First-principles data

We ran HSE06 on a defect pair of a carbon substitutional on aluminum and a carbon substitutional on aluminum in α-Al2O3 (charge +3, spin 1/2, about C1 symmetry, nucleus: Al with 6 O at 1.83 to 2.00 Å, 1.89 Å from the atom with the most spin) (remark: the isotropic part lacks core polarization) and found that its ²⁷Al isotropic hyperfine coupling constant is -23.8 MHz and its axial part b of the aluminum-27 hyperfine interaction (A∥ = A_iso + 2b) is 1.03 MHz.